Computed values

## W-doped Σ13 (431)[-111] symmetric tilt GB in fcc Cu, substituting for Cu, 3.07 solute atoms per nm²
PBEsol + Landauer transport results
remark: the same calculation in r2SCAN missed its lab check on pure metals' clean boundaries; may not be converged
solute contribution to the specific grain boundary resistance: 0.83 fΩ m²
RA product: 0.971 fΩ m²
mean electron reflection probability: 52.9 %
area-normalized Landauer conductance: 0.5449 ×10¹⁵ S/m²

## 4.9 nm⁻² single-silanol α-cristobalite SiO2(101) modified by 0.6 nm⁻² HF, recoil ejection of F from the surface, kick along the outward normal to the F atom, which has 1 F-Si bond to the surface and lies 1.62 Å below the highest atom, 1.63 nm² cell at 0 K, one trajectory after a recoil of 8.628 eV
r²SCAN molecular dynamics results
magnetisation integrated within the F's atomic spheres at t = 63.34 fs: 0.36 μB
magnetisation integrated within the F's atomic spheres at t = 76.84 fs: 0.42 μB
magnetisation integrated within the F's atomic spheres at t = 91.84 fs: 0.52 μB
magnetisation integrated within the F's atomic spheres at t = 106.84 fs: 0.60 μB
magnetisation integrated within the F's atomic spheres at t = 123.34 fs: 0.60 μB

## amorphous HfO2 with 6.7 OH groups/nm², Al atom (in CH4AlO; bonded to O and C, and to 2 O of the surface) of the adsorbed product of the step O-AlMe2* + H2O → O-AlMe(OH)* + CH4 (earlier: AlMe3 monomer binds at O-H and loses Me as CH4), coverage 0.84 per nm²
r²SCAN ΔSCF on r²SCAN+rVV10 geometries results
remark: not checked against measurements; one small patch, and a learned potential made the glass; the product may have lower forms
XPS chemical shift of Al 2p3/2 with respect to Al bound to 3 C in gaseous trimethylaluminium: -1.05 eV
Al 2p3/2 ΔE_i, initial-state part, relative to Al bonded to 3 C in gaseous TMA (AlMe3): 0.05 eV
core-hole screening contribution to the Al 2p3/2 BE shift, referenced to Al bonded to 3 C in gaseous Al(CH3)3: -1.10 eV

## Si(111)-OH with 100 % atop coverage of the top Si atoms, one impact of a neutral 25 eV Ar atom, incident along the normal, aimed at a point 0.1 Å from the highest Si atom, on a line that passes 0.70 Å from H 2.1 Å above the top and 0.18 Å from O 1.7 Å above the top, slab at 0 K, depths below the host's highest atom, negative above it
r²SCAN molecular dynamics results
remark: one trajectory, not a mean
nearest-neighbor distance of the projectile at t = 1.2 fs: 2.96 Å
nearest-neighbor distance of the projectile at t = 7.1 fs: 2.34 Å
nearest-neighbor distance of the projectile at t = 13 fs: 1.80 Å
nearest-neighbor distance of the projectile at t = 20.3 fs: 1.62 Å
nearest-neighbor distance of the projectile at t = 21.4 fs: 1.61 Å
nearest-neighbor distance of the projectile at t = 44.6 fs: 2.35 Å

## amorphous InGaZnO_x (In/Ga/Zn molar ratio 1/1/4), Ga atom (neighbours O at 1.89, 1.90, 1.94, 1.98 and 2.08 Å; nearest metal Zn at 3.20 Å; 2.57 Å from the defect) at interstitial H (charge +1; as a hydroxyl; nearest metals Zn at 2.3 Å, Ga at 2.4 Å, Zn at 2.5 Å, Ga at 2.6 Å and Zn at 3.1 Å)
r2SCAN results
remark: such values missed their lab check; a learned potential made the glass; includes a lasting rearrangement of the glass; the sign means little, as η is near 1
⁷¹Ga C_Q: -7.6 MHz
EFG asymmetry parameter η: 0.93

## amorphous InGaZnO_x (In/Ga/Zn molar ratio 3/2/1), O atom (neighbours Ga at 1.90 Å (which has 4 O), Ga at 1.95 Å (5 O), In at 2.07 Å (6 O)), defect-free, quenched sample 3, 1 eV broadening, energy scale calibrated to ZnO's measured peak
LAK with a full core hole on r²SCAN geometries results
remark: not checked against measurements; a learned potential made the glass
absolute height of the 1st of 3 peaks in the oxygen K-edge absorption spectrum: 0.88 Mb
σ_peak (O K-edge, 2nd of 3 peaks): 0.89 Mb
O K-edge NEXAFS cross section at the 3rd of 3 maxima: 0.52 Mb

## Ge on Si's site near the interface of SiO2 on Si0.75Ge0.25(001) strained to Si, 1.2 Å into the amorphous SiO2 from interface 1, at a site bonded to 4 O, Fermi level at the VBM of Si0.75Ge0.25, against Ge and Si
r2SCAN results
remark: one site in one model; not checked against measurements
defect formation energy in charge state 0: 3.77 eV

## Sn(SO4)(OH)(H2O)2⁻ (aq), distorted seesaw, singlet, ligand bound by 1 sulfuryl O; ligand, in any protonation state: sulfate
B3LYP-D4/C-PCM with no outer waters results
internuclear distance between the most positively charged H and the O bonded to it: 0.971 Å
ZPE correction: 207.3 kJ mol⁻¹
CN(Sn): 4

## crystalline AlSb (F-43m) containing 6.25 Se_Sb impurities per hundred Sb sites (1.1×10²¹ cm⁻³), periodic array of neutral dopants, at the undoped r2SCAN+rVV10 lattice, no spin-orbit coupling
r2SCAN results
remark: the same calculation in HSE06 missed its lab check
theoretical Δ(E_C − E_V) of the pristine host with the same density n of jellium-compensated electrons: -0.016 eV

## Ti2AlC in #194, vacancy-mediated zirconium diffusion, on Al's site, paired with a vacancy of Al
PBEsol on r²SCAN geometries results
remark: the same calculation in r2SCAN missed its lab check; an upper bound; diffusion in real samples may be far faster
diffusion activation energy at the equilibrium vacancy concentration, bulk Al reference: 3.88 eV

## amorphous InGaZnO_x (In/Ga/Zn molar ratio 1/3/2), O atom (neighbours Ga at 1.84 Å (which has 4 O), Ga at 2.08 Å (5 O), In at 2.18 Å (6 O)), defect-free, quenched sample 6, 1 eV broadening, energy scale calibrated to ZnO's measured peak
r²SCAN with a full core hole results
remark: not checked against measurements; a learned potential made the glass
absolute height of the 1st of 2 peaks in the oxygen K-edge absorption spectrum: 1.22 Mb
σ_peak (O K-edge, 2nd of 2 peaks): 0.67 Mb

## a-InZnO (In:Zn = 1:1), metal with a share of the trapped electrons at an O vacancy (charge 0)
HSE06 on r²SCAN geometries results
remark: such values missed their lab check, which had only other elements; a learned potential made the glass; some sites may ionize in a larger cell; some sites aren't minima in HSE06; some sites include a lasting rearrangement of the glass
absolute value of C_Q(¹¹⁵In), averaged over the 6 sites with 5-fold oxygen coordination: 189 MHz

## HBr on β-Si3N4(0001) (6.0 Si-H/nm², 6.0 NH/nm²), coverage 0.67 per nm², intact
r²SCAN+rVV10 results
remark: at best metastable, as a reacted form is lower in r2SCAN+rVV10
surface deformation energy: 0.04 eV
adsorbate preparation energy: 0.06 eV
interaction energy of the deformed adsorbate and surface: -0.45 eV
E_c^nl contribution to E_ads: -0.11 eV
zero-point energy change upon adsorption (ΔZPE): 0.04 eV
ω_max of the adsorbate (harmonic): 1846 1/cm

## fluorinated α-Al2O3 (0001) with terminal and bridging F coverages of 5.1 and 5.1 nm⁻², recoil ejection of O from the surface, kick along the outward normal to the O atom, which has 3 O-Al bonds to the surface and lies 2.37 Å below the highest atom, 1.37 nm² cell at 0 K
r2SCAN results
average O-Al bond length to the surface before the kick: 1.81 Å
Bader charge on the kicked O atom before the kick: -1.63 e
average QTAIM charge of the Al atoms directly bonded to it before the impulse: 2.51 e

## ZnSe (F-43m) at a substitutional Br doping level of 3.4×10²⁰ cm⁻³ (Se-site dopant fraction x = 1.56%), periodic array of neutral dopants, at the undoped r2SCAN lattice
r2SCAN results
remark: not checked against measurements
Δ_SOC(E_F − E_C) for the undoped host with rigid bands at the same electron concentration n: 0.003 eV

## the reaction Ru(cymene)(chd)* + O* → Ru(cyclo[C(CH(CH2)(CH3))CHCHC(CH3)CHCH])(chd)* + OH* on Ru(10-15) precovered with 5.9 O per nm², 1.69 nm² cell, chd: 1,3-cyclohexadiene, cymene: p-cymene
RPBE//rev-vdW-DF2 results
remark: the layer rearranges into a higher form than its reference, and a lower one may exist; an adsorbate's ring lies on the surface, and has nearly left its metal; an adsorbed state may be short-lived; it may split as it lands; the barrier may be far too high, as the path may not begin at the reactant's lowest pose; the search may have missed a lower arrangement of the layer
reaction barrier referenced to the separately adsorbed reactants: 1.86 eV

## amorphous In-Ga oxide (In:Ga = 1:5), In atom (bonded to 6 O at 2.07 to 2.42 Å), defect-free, quenched sample 6
LAK on r²SCAN geometries results
remark: such values missed their lab check, which had only other elements; a learned potential made the glass
C_Q (e²qQ/h) of ¹¹⁵In: 268 MHz

## NiHCl* + H* → NiCl* + H2* on Al-terminated NiAl(100)
optB88-vdW//rev-vdW-DF2 results
remark: the same calculation in rev-vdW-DF2 missed its lab check; no saddle was found on the path
barrier along the proposed path, relative to the separately adsorbed reactants: 1.24 eV

## a-InZnO (In:Zn = 5:1), Zn atom (bonded to 4 O at 1.93 to 2.08 Å), defect-free, quenched sample 7
r²SCAN with semicore states results
remark: such values missed their lab check; a learned potential made the glass
nuclear quadrupole coupling constant C_Q of ⁶⁷Zn: -20.0 MHz

## a-InGaO (In:Ga = 3:1), O atom (bonded to 2 In and 1 Ga; to 3 In and 1 Ga without the defect; 3.02 Å from the defect) at an O vacancy holding one H (charge +1; as H on metal; the missing O was bonded to 4 In; nearest metals In at 1.9 Å, In at 2.3 Å, In at 2.6 Å, In at 2.8 Å and In at 3.3 Å)
HSE06 on r²SCAN geometries results
remark: such values missed their lab check; a learned potential made the glass
nuclear quadrupole coupling constant C_Q of ¹⁷O: -4.26 MHz

## SiH3SiH2 adsorbed on Si-terminated tetragonal MoSi2(112) precovered with 3.6 (Cp) per nm², 1.65 nm² cell
optB88-vdW//rev-vdW-DF2 results
remark: the same calculation in rev-vdW-DF2 missed its lab check on clean surfaces; the search may have missed a lower arrangement of the layer
E_f (vs. SiH4(g), H2(g)): 0.03 eV

## gaseous Ir(PH3), name: (phosphine)iridium
binary-encounter-Bethe (BEB) theory on G0W0 levels//ωB97X-D3(BJ) results
remark: not checked against measurements
total electron ionization cross section at 8 eV: 0.205 Å²
total electron ionization cross section at 10 eV: 1.72 Å²
total electron ionization cross section at 12 eV: 3.24 Å²
total electron ionization cross section at 15 eV: 5.40 Å²
total electron ionization cross section at 20 eV: 8.58 Å²
total electron ionization cross section at 30 eV: 12.2 Å²

## aqueous [WO3(C6H5O3)(OH)]²⁻, distorted octahedral, singlet, ligand bound by 1 carbonyl O and 1 phenolic O; ligand, in any protonation state: maltolate
B3LYP-D4/C-PCM with no outer waters results
internuclear distance between the most positively charged H and the O bonded to it: 0.967 Å
ZPE correction: 323.3 kJ mol⁻¹
CN(W): 6

## HF2⁻-mediated Ge–Si bond breaking with NH4⁺ participation in the SiGe model compound GeH(SiH3)(OH)-SiH3 in water, 3 further explicit waters, etchant at 1 mol/L, its parts already together, an alternative to the lowest path found, direct path with no adduct
LC-ωPBE-D3(BJ)/SMD//B3LYP-D4 results
remark: this method missed its lab check; ωB97M-V's barriers for Ge and SiGe are far above those from measured etch rates
ΔG‡(25 °C, largest rise from reactants or any earlier minimum): 165.0 kJ mol⁻¹